Computed values

Sr₂YbNbO₆ (#14) / r2SCAN meta-GGA / density 6.45 g/cm³
Ta₂W₂O₁₁ (#5) / r2SCAN meta-GGA / density 5.25 g/cm³
CuCoOS (P21/m) / r2SCAN meta-GGA / density 4.87 g/cm³
Ba2RhPtZn6 (Fm-3m) / r2SCAN meta-GGA / density 6.92 g/cm³
Ba₂Au₇Al (#115) / r2SCAN meta-GGA / density 11.6 g/cm³
CuIrAsO₆ (#163) / r2SCAN meta-GGA / density 7.67 g/cm³
C₂₄H₃₁BN₉Tl (#160) / r²SCAN+rVV10 (remark: elastically unstable) / density 1.72 g/cm³
InSbS₃ (#12) / r²SCAN+rVV10 / density 4.53 g/cm³
Ti₃MnRu₂ (#123) / r2SCAN meta-GGA / density 7.70 g/cm³
CaPtF5 (C2/c) / r2SCAN meta-GGA / density 4.92 g/cm³
MnHfSe₃ (#40) / r²SCAN+rVV10 (remark: elastically unstable) / density 6.54 g/cm³
YNb2Co9 (R-3m) / r2SCAN meta-GGA / density 8.41 g/cm³
La₂RhPt₃Sb₄ (#115) / r2SCAN meta-GGA / density 10.6 g/cm³
La₂Ni₃IrSb₄ (#115) / r2SCAN meta-GGA / density 9.10 g/cm³
Ca₅As₃ (#193) / r²SCAN+rVV10 / density 3.39 g/cm³ [expt.: density 3.42 g/cm³ (Mn5Si3 type, X-ray density, X-ray diffraction)]
CoCl₂·2H₂O (#12) / r²SCAN+U+rVV10 / density 2.59 g/cm³ [expt.: density 2.477 g/cm³ (298 K)]
UCu4Ag (F-43m) / r2SCAN meta-GGA / density 10.9 g/cm³
Mg₂SnNb₂O₈ (#15) / r2SCAN meta-GGA / density 4.93 g/cm³
MgIn₅Ga₄ (#123) / r2SCAN meta-GGA (remark: elastically unstable) / density 6.47 g/cm³
CeCoGeH (#129) / r2SCAN meta-GGA / density 7.37 g/cm³
Tl₃InF₆ (#225) / r2SCAN meta-GGA / density 6.95 g/cm³
MoCo₂Zn₂ (#65) / r2SCAN meta-GGA (remark: elastically unstable) / density 8.57 g/cm³
BaMg₂AuIn (#107) / r2SCAN meta-GGA (remark: elastically unstable) / density 5.99 g/cm³
Ag₃SbTe₃ (#161) / r²SCAN+rVV10 / density 6.90 g/cm³